With RPBE//r2SCAN+rVV10, we obtain for the reaction Si-H* + ZrCl4 → Si-ZrCl3* + HCl (ligand exchange on a hydrogen-ended surface) on Si(100)-(2×1):H, one H per surface dimer atom (slab model with a 1.18 nm² lateral cell) (remark: not checked against measurements) an E_ads before reaction (negative = bound) of 0.50 eV, a reaction energy from separated reactants to separated products of 1.78 eV, an E(adsorbed products) − E(separated reactants), before desorption of 1.99 eV and a product desorption energy of -0.22 eV.

Calculations on the etch step (*O)SiF3 + COF2(g) → *OCOF + SiF4(g) (COF2 breaking the last Si-O back bond; once the site has reacted with 2 HF) on α-cristobalite SiO2(101) with 4.9 single silanols per nm² (1.63 nm² cell) with RPBE//r2SCAN+rVV10 (remark: not checked against measurements) yield an adsorption energy E_ads before reaction (negative = exothermic) of 0.09 eV, a reaction energy from separated reactants to separated products of -0.40 eV, a reaction energy E_rxn (separated reactants to separated products, best of the sites sampled) of -0.52 eV, a reaction energy ΔEr (free reactants to adsorbed products, desorption excluded) of -0.07 eV and a desorption energy of the gas-phase product of -0.33 eV.